compound & space group & method & result \\
\hline
NaLaRu2O8 (sodium lanthanum ruthenium oxide) & No. 1 & DFT-HSE06 & calculated band gap 2.46 eV \\
AgAu3Sn2 & Cmcm & DFT-r2SCAN & reflectance (450 nm) 70 %; reflectance (550 nm) 70 %; reflectance (633 nm) 69 %; reflectance (650 nm) 70 % \\